Relaxed structures from a DFT study of Ru(C6H6)(chd) adsorbed on Al-terminated RuAl(100) precovered with 6.2 CH3 per nm²

They can include metastable forms and reference structures, such as a clean host or a free molecule. Learned potentials proposed many of the starting structures, and made any amorphous part.

A slab (Al72C22H44Ru55), relaxed in rev-vdW-DF2 with the first 72 atoms held:
193
Lattice="12.6974 0 0 0 12.6974 0 0 0 30" pbc="T T F"
Al 0 0 6
Al 4.233 0 6
Al 8.465 0 6
Al 2.116 2.116 6
Al 6.349 2.116 6
Al 10.581 2.116 6
Al 0 4.233 6
Al 4.233 4.233 6
Al 8.465 4.233 6
Al 2.116 6.349 6
Al 6.349 6.349 6
Al 10.581 6.349 6
Al 0 8.465 6
Al 4.233 8.465 6
Al 8.465 8.465 6
Al 2.116 10.581 6
Al 6.349 10.581 6
Al 10.581 10.581 6
Ru 2.116 0 7.496
Ru 6.349 0 7.496
Ru 10.581 0 7.496
Ru 0 2.116 7.496
Ru 4.233 2.116 7.496
Ru 8.465 2.116 7.496
Ru 2.116 4.233 7.496
Ru 6.349 4.233 7.496
Ru 10.581 4.233 7.496
Ru 0 6.349 7.496
Ru 4.233 6.349 7.496
Ru 8.465 6.349 7.496
Ru 2.116 8.465 7.496
Ru 6.349 8.465 7.496
Ru 10.581 8.465 7.496
Ru 0 10.581 7.496
Ru 4.233 10.581 7.496
Ru 8.465 10.581 7.496
Al 0 0 8.993
Al 4.233 0 8.993
Al 8.465 0 8.993
Al 2.116 2.116 8.993
Al 6.349 2.116 8.993
Al 10.581 2.116 8.993
Al 0 4.233 8.993
Al 4.233 4.233 8.993
Al 8.465 4.233 8.993
Al 2.116 6.349 8.993
Al 6.349 6.349 8.993
Al 10.581 6.349 8.993
Al 0 8.465 8.993
Al 4.233 8.465 8.993
Al 8.465 8.465 8.993
Al 2.116 10.581 8.993
Al 6.349 10.581 8.993
Al 10.581 10.581 8.993
Ru 2.116 0 10.489
Ru 6.349 0 10.489
Ru 10.581 0 10.489
Ru 0 2.116 10.489
Ru 4.233 2.116 10.489
Ru 8.465 2.116 10.489
Ru 2.116 4.233 10.489
Ru 6.349 4.233 10.489
Ru 10.581 4.233 10.489
Ru 0 6.349 10.489
Ru 4.233 6.349 10.489
Ru 8.465 6.349 10.489
Ru 2.116 8.465 10.489
Ru 6.349 8.465 10.489
Ru 10.581 8.465 10.489
Ru 0 10.581 10.489
Ru 4.233 10.581 10.489
Ru 8.465 10.581 10.489
Al 2.116 6.346 11.945
Al 4.239 0.002 11.951
Al 8.469 0.001 11.962
Al 12.693 0.001 11.956
Al 2.116 2.126 11.958
Al 6.356 2.118 11.982
Al 10.574 2.118 11.984
Al 4.24 4.233 11.987
Al 8.466 4.232 11.988
Al 12.689 4.231 11.989
Al 6.346 6.348 11.962
Al 10.585 6.348 11.963
Al 4.241 8.467 11.986
Al 8.465 8.465 11.988
Al 12.689 8.467 11.988
Al 2.114 10.57 11.955
Al 6.355 10.579 11.982
Al 10.573 10.581 11.983
Ru 2.117 0 13.44
Ru 6.35 0.002 13.468
Ru 10.589 0.002 13.474
Ru 4.264 2.158 13.537
Ru 8.464 2.171 13.538
Ru 12.666 2.152 13.539
Ru 2.116 4.222 13.497
Ru 6.349 4.181 13.544
Ru 10.582 4.182 13.547
Ru 8.465 6.348 13.457
Ru 12.694 6.349 13.478
Ru 4.235 6.351 13.476
Ru 2.115 8.467 13.492
Ru 6.348 8.513 13.547
Ru 10.581 8.515 13.546
Ru 4.263 10.545 13.532
Ru 8.463 10.529 13.532
Ru 12.66 10.546 13.538
Al 0.009 0.001 14.743
Al 4.232 0.003 14.715
Al 8.469 0.001 14.701
Al 2.116 6.345 14.712
Al 6.352 6.347 14.712
Al 10.577 6.348 14.714
Al 2.113 10.584 14.731
Al 2.116 2.107 14.758
Al 6.367 2.069 15.092
Al 10.562 2.07 15.095
Al 0.008 4.265 15.077
Al 4.226 4.271 15.071
Al 8.463 4.286 15.079
Al 0.007 8.434 15.073
Al 4.224 8.432 15.069
Al 8.464 8.413 15.077
Al 6.37 10.629 15.077
Al 10.554 10.627 15.088
H 0.541 12.652 17.019
H 2.126 1.64 17.11
C 6.361 1.837 17.081
C 10.586 1.854 17.084
C 0.144 4.4 17.07
C 4.104 4.451 17.062
C 8.449 4.541 17.065
C 8.453 8.169 17.065
C 0.14 8.295 17.068
C 4.061 8.343 17.066
C 6.303 10.878 17.064
C 10.503 10.872 17.072
H 3.397 0.409 17.24
H 1.796 11.418 17.239
H 5.37 11.399 17.349
H 5.543 1.173 17.41
H 9.729 1.255 17.439
H 11.498 1.333 17.426
H 7.301 1.377 17.434
H 0.96 5.078 17.375
H 7.571 5.126 17.389
H 9.341 5.096 17.406
H 3.32 5.168 17.357
H 0.91 7.566 17.374
H 3.27 7.639 17.376
H 7.563 7.605 17.395
H 9.333 7.596 17.407
H 9.524 11.268 17.395
H 7.139 11.496 17.435
H 11.259 11.597 17.41
H 0.344 3.424 17.545
H 5.049 4.813 17.503
H 11.914 4.792 17.525
H 11.889 7.967 17.527
H 0.407 9.259 17.534
H 3.798 9.331 17.483
H 6.246 2.79 17.618
H 10.553 2.817 17.613
H 3.864 3.494 17.555
H 8.427 3.59 17.615
H 4.993 8.018 17.558
H 8.457 9.123 17.61
H 6.327 9.924 17.61
H 10.67 9.936 17.625
C 2.46 0.752 17.72
C 1.395 12.349 17.69
C 2.756 1.179 19.136
H 0.229 11.171 19.143
C 0.887 12.043 19.076
H 3.644 1.81 19.253
H 5.054 10.769 19.567
H 3.077 9.265 19.89
C 0.651 0.409 20.014
C 1.673 1.404 20.053
C 4.378 10.925 20.407
Ru 2.529 12.182 20.475
C 3.266 10.073 20.599
H 12.512 0.413 20.715
H 1.665 2.211 20.789
H 5.4 0.02 21.117
C 4.575 12.027 21.297
C 2.351 10.316 21.664
H 1.465 9.69 21.768
C 3.701 12.241 22.393
C 2.567 11.402 22.558
H 3.862 0.39 23.061
H 1.857 11.591 23.364
